Simulation summary

| formula | case | functional | remark | segregation energy from the film's middle (negative if favorable) [eV per Hf] |
|---|---|---|---|---|
| unsupported 6-cation-layer ZrO2 (-111) slab cleaved from the monoclinic P21/c phase | bare, 1 Hf_Zr per 44 Å² cell, dopants in the second cation layer | r²SCAN on r²SCAN+rVV10 geometries | the same calculation in r2SCAN+rVV10 missed its lab check | -0.001 |